Computed values

Compound  System  Theory  Remark  Shortest edge of the pseudocubic cell [Å]  Middle edge of the pseudocubic cell [Å]  Longest edge of the pseudocubic cell [Å]
monoclinic (P21/c) Hf0.5Zr0.5O2 with Na on 6.25% of the cation sites and compensating vacancies on 4.69% of the O sites  stress-free, one quasi-random Hf15Zr15Na2O61 cell  r2SCAN+rVV10  not checked against measurements  5.129  5.190  5.306
antipolar Pbca-Hf0.5Zr0.5O2 with 12.5% of the host cations replaced by yttrium and 3.12% of the oxygen sites left vacant to compensate  ε_xx = ε_yy = 0% referred to the polar phase's (001) plane, this phase's own lowest-energy orientation, one SQS realization, Hf14Zr14Y4O62  DFT-LDA  not checked against measurements  5.036  5.072  5.195
antipolar orthorhombic (Pbca) Hf0.5Zr0.5O2 with Pr on 6.25% of the cation sites and compensating vacancies on 1.56% of the O sites  stress-free, one quasi-random Hf15Zr15Pr2O63 cell  DFT-LDA  not checked against measurements  4.994  5.054  5.217
Lu-doped monoclinic HfO2 (P21/c) with Lu on 6.25% of cation sites and charge-compensating vacancies on 1.56% of O sites  ε_xx = ε_yy = 0% referred to the polar phase's (111) plane, this phase's own lowest-energy orientation, one SQS realization, Hf30Lu2O63  DFT (PBEsol)  not checked against measurements; the monoclinic phase is strongly distorted  5.065  5.168  5.384
Gd-substituted polar orthorhombic HfO2 with Gd on 6.25% of cation sites and 1.56% of the O sites vacant to compensate it  ε_xx = ε_yy = +3% referred to the polar phase's (001) plane, this phase's own lowest-energy orientation, one SQS realization, Hf30Gd2O63  r2SCAN+rVV10  not checked against measurements  4.952  5.187  5.408
antipolar Pbca ZrO2 co-doped with 6.25% Al and 3.12% Si on the cation sublattice and charge-compensated by 1.56% vacancies on the O sublattice  fully relaxed Zr29Al2SiO63 supercell, one special quasi-random structure  r2SCAN+rVV10  not checked against measurements  5.028  5.067  5.199
tetragonal polymorph of Hf0.25Zr0.75O2 (P42/nmc) with titanium replacing 6.25% of the host cations  fully relaxed Zr23Hf7Ti2O64 supercell, one special quasi-random structure  HSE06 hybrid DFT  not checked against measurements  5.063  5.065  5.213
antipolar Pbca-Hf0.5Zr0.5O2 with 12.5% of the host cations replaced by scandium and 3.12% of the oxygen sites left vacant to compensate  ε_xx = ε_yy = -2% referred to the polar phase's (001) plane, this phase's own lowest-energy orientation, one SQS realization, Hf14Zr14Sc4O62  DFT-LDA  not checked against measurements  4.906  5.039  5.182
tetragonal (P42/nmc) HfO2 with Y on 9.38% of the cation sites and V on 9.38% of the cation sites  stress-free, one quasi-random Hf26Y3V3O64 cell  DFT-LDA  not checked against measurements  5.018  5.049  5.108
(Sc, W) co-doped monoclinic Hf0.5Zr0.5O2 (P21/c) with 12.5% Sc and 6.25% W on the cation sites  fully relaxed Hf13Zr13Sc4W2O64 supercell, one special quasi-random structure  r2SCAN+rVV10  not checked against measurements  5.089  5.189  5.248
antipolar Pbca HfO2 with a cation-site Sr fraction of 3.12% and O-site vacancy fractions of 1.56% compensating plus 1.56% uncompensated  fully relaxed Hf31SrO62 supercell, one special quasi-random structure  r2SCAN+rVV10  not checked against measurements  4.996  5.072  5.234
Y/Mo-codoped ZrO2 in the antipolar Pbca phase, 6.25 cation% Y and 3.12 cation% Mo  fully relaxed Zr29Y2MoO64 supercell, one special quasi-random structure  DFT (PBEsol)  not checked against measurements  5.034  5.083  5.254
tetragonal P42/nmc HfO2 with Sc and Mo substituting 6.25% and 3.12% of the cations, respectively  fully relaxed Hf29Sc2MoO64 supercell, one special quasi-random structure  DFT-LDA  not checked against measurements  5.002  5.005  5.094
Sr/W-codoped HfO2 in the antipolar Pbca phase, 6.25 cation% Sr and 6.25 cation% W  fully relaxed Hf28Sr2W2O64 supercell, one special quasi-random structure  r2SCAN meta-GGA  not checked against measurements  5.039  5.094  5.240
antipolar Pbca-ZrO2 with 6.25% of the host cations replaced by calcium and 3.12% of the oxygen sites left vacant to compensate  ε_xx = ε_yy = -2% referred to the polar phase's (001) plane, this phase's own lowest-energy orientation, one SQS realization, Zr30Ca2O62  DFT (PBEsol)  not checked against measurements  4.977  5.102  5.285
tetragonal P42/nmc Hf0.5Zr0.5O2 with La and W substituting 6.25% and 3.12% of the cations, respectively  fully relaxed Zr15Hf14La2WO64 supercell, one special quasi-random structure  DFT (PBEsol)  not checked against measurements  5.098  5.124  5.185